At the LDA level, Pb substituting for Al (site 1 of 2) in LiHAlPO5 (P-1) (1 in 4) shows a total magnetic moment per cell of 0.950 μB and a maximum local spin moment of 0.238 μB.

At the rMGGAC level, a substitutional Fe impurity at the vanadium site (Fe<sub>V</sub>) (10-fold site) in strontium vanadium oxide SrV<sub>3</sub>O<sub>7</sub> (Pmmn) (16.7% Fe-doped) (remark: doubtful) shows a total magnetic moment per cell of 3 μB and a maximum local spin moment of 3.989 μB.

According to PBEsol, neutral Mg on the Al site (Mg<sub>Al</sub>) in magnesium lutetium aluminum oxide MgLuAlO<sub>4</sub> (R3m) (supercell of 28 atoms) has a total magnetic moment per cell of 0.988 μB and a maximum local spin moment of 0.075 μB.

According to r2SCAN, a neutral F interstitial in KSnFBr2 (P21/m) (30-atom cell) has a total magnetic moment per cell of 1 μB and a maximum local spin moment of 0.129 μB.

According to r2SCAN+D3(BJ), a neutral P vacancy (next to 1 Al and 3 Ga) in GaAl2P3 (P3m1) (24-atom cell) (remark: doubtful: the moment doesn't fit the electron count, so bands are partly filled on this k-mesh) has a total magnetic moment per cell of 0.555 μB and a maximum local spin moment of 0.045 μB.

According to LDA, a neutral Zr vacancy (V<sub>Zr</sub>) in double perovskite CaHe<sub>2</sub>ZrF<sub>6</sub> (supercell of 40 atoms) has a total magnetic moment per cell of 4 μB.

At the PBEsol level, a substitutional Zn impurity at the Si site (Zn<sub>Si</sub>) in iron gallium silicide Fe<sub>2</sub>GaSi (P4/mmm) (1 in every 8 substituted) (remark: doubtful) shows a total magnetic moment per cell of 3.557 μB.

At the r2SCAN level, a neutral Ta vacancy (V<sub>Ta</sub>) (site 1 of 3) in tantalum niobium oxide Ta<sub>3</sub>NbO<sub>10</sub> (P1) (supercell of 28 atoms) shows a total magnetic moment per cell of 1 μB and a maximum local spin moment of 0.429 μB.

According to PBEsol, a substitutional Ag impurity at the Ni site (Ag<sub>Ni</sub>) (site 6 of 7) in intermetallic Co<sub>6</sub>Ni<sub>7</sub>Cu (P3m1) (14.3% Ag-doped) (remark: doubtful) has a total magnetic moment per cell of 13.64 μB.

According to PBEsol, a substitutional Nb impurity at the Hf site (Nb<sub>Hf</sub>) in strontium hafnate (R-3c) (1 in every 6 substituted) has a total magnetic moment per cell of 0.920 μB and a maximum local spin moment of 0.398 μB.

According to r2SCAN, a neutral Mg vacancy (V<sub>Mg</sub>) (site 1 of 3) in Mg<sub>3</sub>Cd<sub>3</sub>S<sub>5</sub>Se (Pm) (supercell of 24 atoms) (remark: doubtful: the moment doesn't fit the electron count, so bands are partly filled on this k-mesh) has a total magnetic moment per cell of 1.562 μB and a maximum local spin moment of 0.408 μB.

According to r2SCAN, a neutral Cd vacancy (site 3 of 5) in Cd5Hg2S6Se (Imm2) (28-atom cell) (remark: doubtful: the moment doesn't fit the electron count, so bands are partly filled on this k-mesh) has a total magnetic moment per cell of 1.726 μB and a maximum local spin moment of 0.322 μB.

According to optB88-vdW, a neutral Br vacancy (V<sub>Br</sub>) (site 1 of 3) in cesium tetrabromogallate (Pnma) (supercell of 24 atoms) has a total magnetic moment per cell of 1.001 μB and a maximum local spin moment of 0.302 μB.

According to PBEsol, a substitutional F impurity at the O site (F<sub>O</sub>) (site 2 of 2) in indium chromium aluminum oxide In<sub>2</sub>CrAlO<sub>6</sub> (R3) (16.7% F-doped) (remark: doubtful: the moment doesn't fit the electron count, so bands are partly filled on this k-mesh) has a total magnetic moment per cell of 3.751 μB and a maximum local spin moment of 2.955 μB.

According to PBEsol, La substituting for V in scheelite-type LuVO4 (I41/a) (25% La) has a total magnetic moment per cell of 2 μB and a maximum local spin moment of 0.535 μB.

According to LDA, neutral Sb on the Ga site (Sb<sub>Ga</sub>) (site 1 of 3) in indium gallium antimonide In<sub>4</sub>Ga<sub>3</sub>Sb<sub>7</sub> (Cm) (supercell of 42 atoms) (remark: doubtful) has a total magnetic moment per cell of 0.444 μB and a maximum local spin moment of 0.119 μB.